First-principles data

Crystal & Case & Functional & Shortest distance from the molecule's H to an inhibitor's H [Å] & Height of the precursor's Ru above the undisturbed layer's top heavy atom [Å] & Net Bader charge of the adsorbed molecule [e] \\
\hline
clean Ru(0001) & bis(ethylcyclopentadienyl)ruthenium adsorbed on a full inhibitor layer of acetic acid (bound by AcOH → C2H3O2* + ½ H2; 7.6 per nm²), 1.57 nm² cell & r²SCAN+rVV10 & 2.17 & 4.9 & 0.01 \\